- theta-Al2O3, Si substituting for Al next to a vacant O site (Si(Al)–Va(O)): PBE0 (remark: some electrons of Si_Al–v_O(-4) may be the host's own; Si_Al–v_O(-4) may not be converged) transition level ε(-/4-) measured from the VBM 6.88 eV